DFT results

Ba/Zr co-doped SrTiO3 perovskite (4 Ba replacing Sr and 4 Zr replacing Ti per 8 f.u.), P1, one SQS, σ_ij = 0, pseudocubic frame with a ≤ b ≤ c
functional: PBEsol on r2SCAN+rVV10 geometries
remark: not checked against measurements
average Born effective charge of Sr along the a axis: 2.56 e
⟨Z*_bb⟩ of Sr: 2.62 e
mean Sr Born charge Z* parallel to the c axis: 2.56 e
average Born effective charge of Ba along the a axis: 2.69 e
⟨Z*_bb⟩ of Ba: 2.73 e
mean Ba Born charge Z* parallel to the c axis: 2.78 e

Ruddlesden-Popper Sr5Ti4O13 with 1 La for Sr and 1 Na for Sr in 2 formula units, lowest arrangement found, stress-free, space group P1, the ideal Ruddlesden-Popper cell's axes a ≤ b
functional: PBEsol on r2SCAN+rVV10 geometries
remark: not checked against measurements
average Born effective charge of Sr along the a axis: 2.47 e
⟨Z*_bb⟩ of Sr: 2.47 e
mean Sr Born charge Z* parallel to the c axis: 2.71 e
average Born effective charge of La along the a axis: 4.19 e
⟨Z*_bb⟩ of La: 4.18 e
mean La Born charge Z* parallel to the c axis: 3.71 e

perovskite SrZrO3 with 2 K for Sr and 1 O vacancy in 8 formula units, lowest arrangement found, stress-free, space group Pm, pseudocubic axes a ≤ b ≤ c
functional: PBEsol on r2SCAN+rVV10 geometries
remark: not checked against measurements
average Born effective charge of Sr along the a axis: 2.40 e
⟨Z*_bb⟩ of Sr: 2.52 e
mean Sr Born charge Z* parallel to the c axis: 2.53 e
average Born effective charge of K along the a axis: 1.24 e
⟨Z*_bb⟩ of K: 1.14 e
mean K Born charge Z* parallel to the c axis: 1.17 e